{"formula": "Sr₂IrN₂(001) surface", "sg": "I4/mmm", "case": "6.2-Å-thick slab", "xc": "DFT (PBEsol)", "vacuum work function [eV]": 1.64}
{"formula": "HfNb₂Ge(001) surface", "sg": "Cmcm", "case": "6.1-Å-thick slab", "xc": "DFT (r2SCAN)", "vacuum work function [eV]": 4.15}
{"formula": "Ta2Ni3Zn", "sg": "P63/mmc", "case": "(10-10) surface, 8.4 Å film", "xc": "DFT (PBEsol)", "vacuum work function [eV]": 4.46}
{"formula": "Ag₂In₅Sn(010) surface", "sg": "Cm", "case": "4.8-Å-thick slab", "xc": "hybrid DFT (HSE06)", "vacuum work function [eV]": 4.05}
{"formula": "Pd₇In", "case": "film, in (100) orientation,, ca. 8 Å thick, outermost indium exchanged for cadmium", "xc": "DFT (PBEsol)", "vacuum work function [eV]": 5.06}
{"formula": "Ba4PtP", "case": "(001) film, about 10 Å thick (on the ordered crystal's own axes), with Au for the outermost Pt", "xc": "hybrid DFT (HSE06)", "vacuum work function [eV]": 2.31}
{"formula": "CaPdCuZn(112̄0) surface", "sg": "R3m", "case": "6.4-Å-thick slab", "xc": "DFT (PBEsol)", "vacuum work function [eV]": 3.99}
{"formula": "Sr₆MgAg(100) surface", "sg": "I4/mmm", "case": "5.7-Å-thick slab", "xc": "DFT (PBEsol)", "vacuum work function [eV]": 2.58}
{"formula": "YNi₄GaAl₂(112̄0) surface", "sg": "R3̄m", "case": "10.0-Å-thick slab", "xc": "DFT (r2SCAN)", "vacuum work function [eV]": 4.39}
{"formula": "MgScGa(101̄0) surface", "sg": "P6̄2m", "case": "18.1-Å-thick slab", "xc": "DFT (PBEsol)", "vacuum work function [eV]": 3.56}
{"formula": "CaPtAs(112̄0) surface", "sg": "P6̄m2", "case": "6.3-Å-thick slab", "xc": "DFT (r2SCAN)", "vacuum work function [eV]": 3.61}
{"formula": "BaRh₂In", "case": "film, in (101̄0) orientation,, film thickness ~12 Å, plane indexed on the ordered lattice", "xc": "hybrid DFT (HSE06)", "vacuum work function [eV]": 2.93}
{"formula": "CaLaCuGa", "case": "film, in (110) orientation,, slab thickness of about 10 Å", "xc": "DFT (r2SCAN)", "vacuum work function [eV]": 3.00}
{"formula": "In₂PSb(010) surface", "sg": "P2₁/m", "case": "11.0-Å-thick slab", "xc": "DFT (PBEsol)", "vacuum work function [eV]": 4.22}
{"formula": "CrCoP(001) surface", "sg": "Pnma", "case": "13.1-Å-thick slab", "xc": "TM", "vacuum work function [eV]": 4.36}
{"formula": "Zr₃NbN₃(001) surface", "sg": "Cmcm", "case": "9.2-Å-thick slab", "xc": "DFT (PBEsol)", "vacuum work function [eV]": 2.99}